Task: estimate the PET-OMat-S (machine-learned potential) result for CoSnSb [F-43m].
Answer: speed of sound (longitudinal, polycrystalline) 3.835 km s⁻¹, vt (polycrystal) 1.736 km s⁻¹ and elastic Debye temperature θD 213.6 K

Q: What does DFT-PBEsol give for tetragonal CoCu2Ni [I-4m2, tetragonal]?
A: The speed of sound (longitudinal, polycrystalline) is 5.668 km s⁻¹, the vt (polycrystal) is 2.875 km s⁻¹ and the elastic Debye temperature θD is 433.5 K.

Q: What does DFT-PBEsol give for orthorhombic ordered Al0.5Ga0.5P0.5Sb0.5 [Pmc21, orthorhombic]?
A: The speed of sound (longitudinal, polycrystalline) is 5.177 km s⁻¹, the vt (polycrystal) is 2.917 km s⁻¹ and the elastic Debye temperature θD is 333.8 K.

Task: estimate the DFT-PBEsol result for Y6AlGaN2 [Fm-3m].
Answer: speed of sound (longitudinal, polycrystalline) 6.033 km s⁻¹, vt (polycrystal) 3.685 km s⁻¹ and elastic Debye temperature θD 439.9 K

Q: What does SevenNet-0 (machine-learned potential) give for cubic KNaTe [F-43m, cubic]?
A: The speed of sound (longitudinal, polycrystalline) is 2.755 km s⁻¹, the vt (polycrystal) is 1.195 km s⁻¹ and the elastic Debye temperature θD is 117.2 K.

Q: What does MACE-MPA-0 (machine-learned potential) give for cubic O4Y2Zn [Fd-3m, cubic]?
A: The speed of sound (longitudinal, polycrystalline) is 6.428 km s⁻¹, the vt (polycrystal) is 3.439 km s⁻¹ and the elastic Debye temperature θD is 467.2 K.

Task: estimate the MACE-MPA-0 (machine-learned potential) result for cubic AgAlLaSr [F-43m, cubic].
Answer: speed of sound (longitudinal, polycrystalline) 3.455 km s⁻¹, vt (polycrystal) 1.978 km s⁻¹ and elastic Debye temperature θD 213.0 K

Q: What does PET-OMAD-S (machine-learned potential) give for Mg2HgGe [Fm-3m]?
A: The speed of sound (longitudinal, polycrystalline) is 3.089 km s⁻¹, the vt (polycrystal) is 1.177 km s⁻¹ and the elastic Debye temperature θD is 146.9 K.

Q: What does PET-OMAD-S (machine-learned potential) give for LiHfPtIn [F-43m]?
A: The speed of sound (longitudinal, polycrystalline) is 4.180 km s⁻¹, the vt (polycrystal) is 2.220 km s⁻¹ and the elastic Debye temperature θD is 289.1 K.

Task: estimate the PET-OMat-S (machine-learned potential) result for cubic Ir4NbPt [F-43m, cubic].
Answer: speed of sound (longitudinal, polycrystalline) 4.697 km s⁻¹, vt (polycrystal) 2.326 km s⁻¹ and elastic Debye temperature θD 307.9 K

Task: estimate the PET-OMAD-S (machine-learned potential) result for NaCaCdP [F-43m].
Answer: speed of sound (longitudinal, polycrystalline) 4.076 km s⁻¹, vt (polycrystal) 2.215 km s⁻¹ and elastic Debye temperature θD 260.7 K

Q: What does DFT-PBEsol give for tetragonal Pd2PtV [P4/mmm, tetragonal]?
A: The speed of sound (longitudinal, polycrystalline) is 5.297 km s⁻¹, the vt (polycrystal) is 2.822 km s⁻¹ and the elastic Debye temperature θD is 387.4 K.